## magnesium indium sulfide [C2/m]
r2SCAN+rVV10, from the elastic constants results
longitudinal sound speed of a polycrystal: 4.96 km/s
shear sound speed of a polycrystal: 2.90 km/s
Debye temperature from the elastic constants: 344 K

## Sb$_4$SeS$_2$ [R$\bar{3}$m]
r2SCAN+D4 results
bulk modulus: 33 GPa

## Pr3OsO7 [Cmcm]
HSE06 results
remark: 4f levels left out
calculated least direct gap: 2.48 eV
calculated band gap with spin-orbit coupling: 2.14 eV

## palladium selenide Pd$_3$Se$_4$ [R$\bar{3}$m], (0001) surface
r2SCAN+rVV10 results
surface energy: 0.3 J/m2

## DyFe2Al [P-3m1, #164]
r2SCAN results
density: 7.49 g/cm³
energy above competing phases: 60 meV/atom
states at Fermi level: 0.54 per eV per atom

## monoclinic nickel tungstate, neutral V$_{Ni}$, nickel-rich environment
r2SCAN+U results
formation energy: 5.5 eV

## Hf5C4N [Immm], neutral N vacancy, N-rich
r2SCAN results
formation energy: 3.7 eV

## Li$_2$HgSiO$_4$ [Pmn2$_1$]
r2SCAN+rVV10 results
bulk modulus: 93 GPa

## potassium calcium fluoride K$_3$Ca$_2$F$_7$ [I4/mmm]
r2SCAN+rVV10 results
volume: 18 Å³/atom

## bismuth aluminum sulfide BiAlS$_3$ [Ama2], H$_{i}$
the study of a defect in DD-RSH-CAM (with r2SCAN+rVV10's lattice and size correction) results
defect's acceptor level by DD-RSH-CAM, above the valence-band top: 1.98 eV
defect's deepest level by DD-RSH-CAM, from the nearer band edge: 1.04 eV
interstitial hydrogen's donor level below the conduction-band bottom, by DD-RSH-CAM: 1.04 eV
formation energy of interstitial H⁺ at the valence-band top, from H2 gas, by DD-RSH-CAM: -0.50 eV

## iron rhodium silicide Fe$_3$Rh$_3$Si$_2$ [Pmmm]
r2SCAN results
bulk modulus: 219 GPa

## Ti$_4$ON$_4$ (130) [I4/m]
r2SCAN+rVV10 results
work function: 3.3 eV

## Nd$_2$Ta$_2$O$_7$Cl$_2$ [C2/m]
HSE06 results
volume: 15 Å³/atom

## barium indium oxide Ba$_4$InO [Cmcm], (001) surface
r2SCAN+rVV10 results
remark: perhaps lowered by a distortion
surface energy: 0.5 J/m2

## HfCoAl2 [Cmcm]
r2SCAN results
density: 7.96 g/cm³
energy above competing phases: 22 meV/atom
cohesive energy: 5.10 eV/atom
states at Fermi level: 0.45 per eV per atom

## TlAgO2 [R-3m]
r2SCAN+rVV10 results
density: 8.91 g/cm³
energy above competing phases: 4 meV/atom
cohesive energy: 3.39 eV/atom

## copper manganese telluride Cu$_2$MnTe$_3$ [P2$_1$/m]
r2SCAN+rVV10 results
barrier to sliding: 4.50 meV/Å²
barrier to sliding, at the harder gap if there are two: 4.50 meV/Å²

## CeMnSi [P4/nmm], (001) surface
r2SCAN results
adsorption energy of whole NH3 in r2SCAN: -0.76 eV

## Cd$_4$TeS$_3$ [P$\bar{4}$3m]
HSE06+D3 results
calculated band gap: 1.7 eV

## SrLaPt intermetallic [Pnma], H$_{i}$
r2SCAN results
remark: in a cell of 12 atoms
binding energy of one added H atom: 0.64 eV
volume that one added H atom takes up: 2.1 Å³

## Ti6BN3 [P21/m]
r2SCAN results
bulk modulus: 211 GPa

## Ruddlesden-Popper Ba$_2$ZrO$_4$ [I4/mmm]
r2SCAN+rVV10 results
density: 6.08 g/cm³
energy above competing phases: -8 meV/atom
cohesive energy: 6.57 eV/atom

## Os2Ir [Cmcm]
r2SCAN results
formation energy: 0.0 eV/atom

## Nd$_5$Ge$_3$C [C2/m]
r2SCAN results
volume: 26 Å³/atom